First-principles data

HfZrO4 (Pc), Al on Zr's site next to La on Zr's site, polar orthorhombic phase, Hf and Zr in alternate (001) planes, charge -2 by r2SCAN (remark: such values missed their lab check, which had only other elements) => Hf 4f initial-state CLS (binding-energy scale, perfect-crystal reference) of one atom at a distance of 4.9 Å from the defect centre -0.52 eV